DFT results

Crystal  Space group  Case  Functional  Magnetization M [Bohr magnetons per atom]
Rb2Fe2O3F2  #12  -  PBE+U  0.00
La2MnSb4  #115  -  DFT (PBEsol)  0.00
Nb2CrMnP2  #31  sheared by +3% between the [100] and [010] axes  DFT (PBEsol)  0.46
KMnSi2O6  #15  -  r2SCAN meta-GGA  0.40
Ba2CuCrF8  #69  (100) plane strained biaxially by +1.5%  DFT (PBEsol)  0.31
NaLuCo2F8  #97  -  PBE+U  0.00
Y2Ti2O3S3  #115  -  DFT (PBEsol)  0.08
TiFePtNi  Pmmm  on the lattice of MnFePtNi  DFT-LDA  0.39
Li2ZnV3O8  #159  -  PBE+U  0.21
KMnAl10O17  R3m  -  r2SCAN meta-GGA  0.14
Na2LiNi3O6  P-1  -4.5% biaxial strain in the (010) plane  DFT (PBE)  0.25
Ag2CdVF8  #82  -  PBE+U  0.08
MgMn4S6  #148  (0001) plane strained biaxially by -2.4%  WC  0.03
Pd2MnPt3Ni2  #65  -  DFT (PBEsol)  0.65
CaMn2SbBi  #156  [11-20] axis strained uniaxially by -1.6%  DFT (PBEsol)  0.00
Bi2MnFeO6  #146  (0001) plane strained biaxially by -1%  DFT (PBEsol)  0.70